First-principles data

We ran RPA@r2SCAN on Ca2MgH6 (P-3m1) and found that its formation energy per atom is -0.46 eV/atom. When TaTiSiC3 (P3m1) is calculated with HSE, the formation energy per atom is -0.11 eV/atom. We ran HSE on BaCa2Zn2 (Cmmm) and found that its formation energy per atom is -0.16 eV/atom. We ran r²SCAN on LaMgPtGe2 (I-4m2) and found that its formation energy per atom is -0.89 eV/atom. When VN2F4 (P-1) is calculated with rVV10, the formation energy per atom is -2.06 eV/atom. When Fr2TlIn3Cl6 (Amm2) is calculated with GGA-PBEsol, the formation energy per atom is -1.16 eV/atom. When ZrIrCoAl (F-43m) is calculated with mBEEF, the formation energy per atom is -0.91 eV/atom. When Pt2PdAl (P4/mbm) is calculated with SevenNet-0 (machine-learned potential) (remark: doubtful: it relaxed to a cell whose proportions differ from the given one's by over 8%), the formation energy per atom is -0.70 eV/atom.